formula; space group; case; method; remark; result
AuAl; P4/nmm; (001) surface, 21.0 Å film; HSE06 hybrid DFT; doubtful; vacuum work function 4.16 eV
hexagonal As2 Cu1 Pd1 Sr2 (11-20); P-6m2, #187; 8.4-Å-thick slab; HSEsol; -; calculated VBM–CBM gap 0.00 eV
rhombohedral As1 F6 In1 (11-20); R-3, #148; 7.6-Å-thick slab; HSE06 hybrid DFT; -; calculated VBM–CBM gap 5.46 eV
monoclinic Cd1 Cs1 In1 P2; C2/m, #12; substitutional S on the P site (SP) (3-fold site), sublattice concentration 1/12; BEEF-vdW; doubtful: it includes the strain energy of another functional's geometry; substitutional energy -0.85 eV